Calculated properties

PbSe6Sr5 (space group #12) | r²SCAN+rVV10 | CBM effective mass: 0.42 m0
AsK2PZn2 (space group #187) | r²SCAN+rVV10 | CBM effective mass: 0.14 m0
Co3Cs2F12Ni (space group #12) | r²SCAN+U | CBM effective mass: 8.90 m0
EuH6LaNa (space group #143) | r²SCAN | CBM effective mass: 0.99 m0